Compound	Case	Method	Remark	Logarithmic equilibrium constant log K at 25 °C
reaction [Ge(OH)4] + C7H6O3 ⇌ [Ge(C7H5O3)(OH)3(H2O)] in aqueous solution	ligand, in any protonation state: salicylate	LC-ωPBE-D3(BJ)/SMD//B3LYP-D4 with no outer waters	not checked against measurements, and ωB97M-V/SMD's mean absolute error on binding constants is 9.3 log units	-6.2